Simulation summary

According to PBEsol, Ag5Pd2 (C2/c, no. 15) has a DOS within ~0.4 eV of EF of 0.299 states/eV per atom, a Hill shear modulus of 42.83 GPa, a VRH-averaged elastic modulus E of 116.6 GPa, a Hill-averaged Poisson ratio of 0.361, a longitudinal wave velocity of the polycrystalline aggregate of 4.201 km/s and a transverse sound velocity vt of the polycrystalline aggregate of 1.959 km/s.
According to r2SCAN, Mn23C6 (Fm-3m, no. 225) (remark: doubtful) has a DOS within ~0.4 eV of EF of 0.700 states/eV per atom, a spin polarisation near the Fermi level of 6.18 % and a largest local magnetic moment (spin contribution) of 3.490 Bohr magnetons.
According to r2SCAN, a neutral N interstitial (N_{i}) in Ga5Pd (I4/mcm, no. 140) (24-atom simulation cell) has a DOS within ~0.4 eV of EF of 0.231 states/eV per atom.
According to PBEsol, a neutral vacant Bi site (VBi) in BiTiSe2 (P-6m2, no. 187) (36-atom simulation cell) has a DOS within ~0.4 eV of EF of 0.622 states/eV per atom, a spin polarisation near the Fermi level of 4.98 % and a largest local magnetic moment (spin contribution) of 0.303 Bohr magnetons.
At the r²SCAN+D3(BJ) level, SnZr3Te8 (P6_3mc, no. 186) shows a DOS within ~0.4 eV of EF of 0.342 states/eV per atom.
At the r²SCAN+rVV10 level, a neutral vacant Zn site (VZn) (site 4 of 5) in Zn7NiY2 (P-4m2, no. 115) (30-atom simulation cell) shows a DOS within ~0.4 eV of EF of 0.556 states/eV per atom.
According to PBEsol, Ni3Pd3GeSi2 (P-62m, no. 189) has a DOS within ~0.4 eV of EF of 0.298 states/eV per atom.
At the HISS level, AlGaPt2Sr (I-4m2, no. 119) shows a DOS within ~0.4 eV of EF of 0.362 states/eV per atom.
At the LDA level, Zn2Ca (P6_3/mmc, no. 194) shows a DOS within ~0.4 eV of EF of 0.467 states/eV per atom.
According to HSE06+D3(BJ), Hf4Ta4Te3Se (I4mm) has a DOS within ~0.4 eV of EF of 0.446 states/eV per atom and a mixing energy relative to HfTaSe and HfTaTe in the P4/nmm structure of 8.163 meV atom⁻¹.
According to r²SCAN+SOC, Ir8PdTi23 (I-4m2, no. 119) has a DOS within ~0.4 eV of EF of 1.141 states/eV per atom.
According to r2SCAN, Ni on the Co site (NiCo) (next to 4 Sc and 4 Zr) in Co3ZrSc2 (P-3m1, no. 164) (on 1 of 18 sublattice sites) has a DOS within ~0.4 eV of EF of 0.402 states/eV per atom, a spin polarisation near the Fermi level of 38.82 %, a total spin moment ms of the cell of 8.99 Bohr magnetons and a largest local magnetic moment (spin contribution) of 1.247 Bohr magnetons.